DFT results

compound  symmetry  case  theory  result
Be4TeO7  F-43m  biaxial ε_∥ = -1%, (111) plane  PET-OMAD-S (machine-learned potential)  strain energy 2.320 meV atom⁻¹; half-trace of the in-plane stress tensor (compression negative) -4.069 GPa
Ga3AlSb4  Pmm2  uniaxially strained by +1.5% along [010], zero transverse strain  PET-MAD-S 1.6+D3(BJ) (machine-learned potential)  strain energy 1.927 meV atom⁻¹; axial stress under uniaxial loading (tensile positive) 1.397 GPa
Ga5AlN6  R3  -1.6% biaxial strain in the (0001) plane  GFN1-xTB (tight binding)  strain energy 4.514 meV atom⁻¹; half-trace of the in-plane stress tensor (compression negative) -3.609 GPa
TaWMo2  P2/m  +2% biaxial strain in the (001) plane, other dimensions held  EAM (force field)  strain energy 23.16 meV atom⁻¹; half-trace of the in-plane stress tensor (compression negative) 10.89 GPa
Mg2ZnO3  I4/mmm  biaxial ε_∥ = +0.75%, (001) plane  GGA-PBEsol  strain energy 0.871 meV atom⁻¹; half-trace of the in-plane stress tensor (compression negative) 2.164 GPa
beta-quartz silicon dioxide  -  biaxial ε_∥ = +1%, (10-10) plane  GGA-PBE  strain energy 1.711 meV atom⁻¹; half-trace of the in-plane stress tensor (compression negative) 2.091 GPa
Al4NPAs2  Cm  +3% biaxial strain in (001), no Poisson relaxation  r2SCAN meta-GGA  strain energy 20.55 meV atom⁻¹; half-trace of the in-plane stress tensor (compression negative) 5.598 GPa
Fe3Ni2  P4/mmm  biaxial ε_∥ = +0.75%, (100) plane  EAM (force field)  strain energy 1.065 meV atom⁻¹; half-trace of the in-plane stress tensor (compression negative) 1.985 GPa
Sc6AlInN8  P2/m  uniaxial strain ∥ [010]: +0.5%  GGA-PBE  strain energy 0.276 meV atom⁻¹; axial stress under uniaxial loading (tensile positive) 1.722 GPa
ZrMoN2  P-3m1  uniaxial strain ∥ [0001]: +2%  PET-OMat-S (machine-learned potential)  strain energy 4.691 meV atom⁻¹; axial stress under uniaxial loading (tensile positive) 7.520 GPa
In2PAs  F-43m  biaxial ε_∥ = -0.8%, (001) plane  PET-OMat-S+D3(BJ) (machine-learned potential)  strain energy 0.896 meV atom⁻¹; half-trace of the in-plane stress tensor (compression negative) -0.645 GPa
wurtzite aluminium phosphide  -  uniaxial strain ∥ [1-100]: -2%  GFN1-xTB (tight binding)  strain energy 2.738 meV atom⁻¹; axial stress under uniaxial loading (tensile positive) -2.036 GPa